Calculated properties

Q: What does a tunnelling model on r2SCAN (VASP, relaxed, spin orbit: False) give for In_Si at the a-Ti$_{0.50}$Si$_{0.50}$/Si contact (sample 23, plane 2, site 2, neighbours: 1 Ti, 4 Si)?
A: The log10 of the contact resistivity in Ω cm² is -8.91.

Task: estimate the HSE06 + spin-orbit coupling result for As_Si at the a-Ti$_{0.50}$Si$_{0.50}$/Si contact (sample 11, plane 2, site 1, neighbours: 1 Ti, 4 Si).
Answer: segregation energy from the bulk -0.553 eV and shift of the electron barrier -0.147 eV

Q: What does DFT (r2SCAN) give for substitutional Ga on Si site 1 (3 Ge and 1 Si neighbors) in layer 3 of the a-Ti$_{0.50}$(Si,Ge)0.50/Si$_{0.5}$Ge$_{0.5}$ interface (sample 4)?
A: The volume added by the dopant is -1.43 Å³, the energy left once the dopant is taken out is 0.00063 eV and the volume change left once the dopant is taken out, in size is 0.52 Å³.

Task: estimate the r2SCAN (VASP, relaxed) result for interstitial Se in the amorphous film of an a-Ti$_{0.50}$Si$_{0.50}$/Si contact (site 3, 1 Ti and 6 Si neighbors, sample 22).
Answer: segregation energy from the bulk -1.46 eV, shift of the electron barrier -0.0389 eV and volume added by the dopant 14.0 Å³

Q: What does r2SCAN (VASP, free layers: 2, layers: 4) give for O adsorbed on monolayer Tc on Mo(110) under +6% strain?
A: The O adsorption energy at 1/4 ML is -3.84 eV, the O adsorption energy from 1/4 to 1/2 ML is -3.77 eV, the O adsorption energy from 1/2 to 1 ML is -3.02 eV and the upright O vibration at 1/4 ML is 367 cm⁻¹.

Q: What does MP2 (PySCF) give for H$_3$Si–OSiF$_3$?
A: The Si-O bond energy is 6.138 eV, the reaction energy with an F atom is -0.505 eV and the reaction energy with a CF radical is -1.224 eV.

Task: estimate the PET-MAD (a learned potential) result for the Si diffusion step along Si⁰–Si³⁺–O in SiO$_2$/Si(110) interface model C (entry 77, d(Si–Si) = 2.34 Å, ∠Si–O–Si = 158°) at strain ε = -5.0%.
Answer: formation energy relative to the atom in crystalline Si 3.58 eV and migration barrier 1.48 eV

Task: estimate the PET-MAD (a learned potential) result for O$_2$ on O/Co(0001) (3/8 ML O*, remote from the pair).
Answer: O2 dissociation barrier 0.00 eV and O2 dissociative adsorption energy -5.79 eV